formula & space group & functional & remark & result \\
\hline
Ga$_{2}$MgGeN$_{4}$ & I$\bar{4}$2m & DFT-PBEsol & - & harmonic average of the effective mass of holes over crystal directions 0.491 m₀; Voigt–Reuss–Hill shear modulus 92.82 GPa; Hill Young's modulus E$_{H}$ 236.2 GPa; elastic modulus C$_{11}$ 251.9 GPa; elastic modulus C$_{12}$ 128.3 GPa \\
HgMg$_{3}$O$_{4}$ & Cmmm & DFT-PBEsol & doubtful & harmonic average of the effective mass of holes over crystal directions 1.103 m₀ \\
HgMgS$_{2}$ & R$\bar{3}$m & GLLB-SC & - & harmonic average of the effective mass of holes over crystal directions 0.946 m₀ \\
Al$_{4}$SiO$_{8}$ & C2/m & r2SCAN+D3(BJ)-ATM & - & harmonic average of the effective mass of holes over crystal directions 5.904 m₀ \\
Sc$_{3}$InSeTe$_{5}$ & R3m & rev-vdW-DF2 & doubtful: the gap is so narrow that the bands may be inverted & harmonic average of the effective mass of holes over crystal directions 0.255 m₀ \\
Cd$_{5}$BeSe$_{2}$Te$_{4}$ & P3m1 & DFT-r2SCAN & - & harmonic average of the effective mass of holes over crystal directions 0.307 m₀ \\
RbMgN3O6 & R3 & TASK & doubtful & harmonic average of the effective mass of holes over crystal directions 3.848 m₀ \\
Na2PbSe2O8 & R-3m & EV93 & - & harmonic average of the effective mass of holes over crystal directions 2.251 m₀ \\
YScCu2Te4 & P2/m & r2SCAN+D3(BJ)-ATM & - & harmonic average of the effective mass of holes over crystal directions 0.314 m₀ \\
Hf$_{2}$ZrS$_{2}$Se$_{4}$ & C2/m & r2SCAN+rVV10 & - & harmonic average of the effective mass of holes over crystal directions 0.296 m₀ \\
PdSrCl$_{6}$ & R$\bar{3}$ & DFT-PBEsol & doubtful & harmonic average of the effective mass of holes over crystal directions 2.400 m₀ \\
AgCuSr$_{2}$F$_{8}$ & Fmmm & DFT-HSE06 & doubtful & harmonic average of the effective mass of holes over crystal directions 2.306 m₀ \\